{"compound": "LiVTe2", "space_group": "P63/mmc", "system": "(0001) in-plane biaxial strain of +2%, no out-of-plane cell relaxation", "method": "PET-OMAD-S (machine-learned potential)", "min. optical phonon freq. at Γ (imag. as negative) [cm-1]": 33.98}
{"compound": "LaAlTa2O8", "space_group": "Imm2", "method": "GGA-PBEsol", "min. optical phonon freq. at Γ (imag. as negative) [cm-1]": 36.17, "ε_∞ (isotropic average)": 4.842, "directionally averaged long-wavelength refractive index": 2.200}
{"compound": "MgCdPb2N4", "space_group": "I-4", "method": "r²SCAN", "min. optical phonon freq. at Γ (imag. as negative) [cm-1]": 95.64}
{"compound": "Li3Cl2At", "space_group": "Imm2", "system": "+1.2% isotropic strain within the (001) plane", "method": "r²SCAN", "min. optical phonon freq. at Γ (imag. as negative) [cm-1]": 62.34, "ε_∞ (isotropic average)": 2.907, "directionally averaged long-wavelength refractive index": 1.705}
{"compound": "B4PAsSb2", "space_group": "Pmm2", "method": "rev-vdW-DF2", "min. optical phonon freq. at Γ (imag. as negative) [cm-1]": 106.8}
{"compound": "Zn2SSe", "space_group": "P-4m2", "system": "at 3 gigapascals", "method": "GGA-PBEsol", "remark": "doubtful: the pseudopotential, basis or grid may have caused an error", "min. optical phonon freq. at Γ (imag. as negative) [cm-1]": 51.34}
{"compound": "AlBr2I", "space_group": "P-1", "system": "at 2 gigapascals", "method": "r²SCAN+D3(BJ)", "min. optical phonon freq. at Γ (imag. as negative) [cm-1]": 44.68}
{"compound": "Ta2V2CN", "space_group": "P3m1", "method": "GGA-PBEsol", "min. optical phonon freq. at Γ (imag. as negative) [cm-1]": 75.82, "ab-plane electron-phonon resistivity at 300 K [micro-ohm cm]": 23.20, "phonon resistivity ρ_ph parallel to c at T = 300 K [micro-ohm cm]": 20.18, "total EPC strength λ": 0.369, "electronic mean free path ℓ at 300 K [nm]": 6.444}
{"compound": "magnesium oxide", "space_group": "P42/mnm", "method": "HSE", "min. optical phonon freq. at Γ (imag. as negative) [cm-1]": 112.3}
{"compound": "Cd3ZnSe2Te2", "space_group": "R3m", "method": "PET-OMat-S (machine-learned potential)", "min. optical phonon freq. at Γ (imag. as negative) [cm-1]": 25.92}
{"compound": "Zr2Ti3Al", "space_group": "R-3m", "method": "GGA-PBEsol", "min. optical phonon freq. at Γ (imag. as negative) [cm-1]": -126.6}
{"compound": "aluminum monoxycarbide", "space_group": "R-3m", "system": "at 3 gigapascals", "method": "r²SCAN", "min. optical phonon freq. at Γ (imag. as negative) [cm-1]": 157.3, "lattice thermal conductivity (κ_xx + κ_yy + κ_zz)/3 at 300 K [W m⁻¹ K⁻¹]": 18.26, "phonon thermal conductivity perpendicular to the c-axis at 300 K [W m⁻¹ K⁻¹]": 19.10, "κ_l,avg (300 K, no isotope scattering) [W m⁻¹ K⁻¹]": 18.27}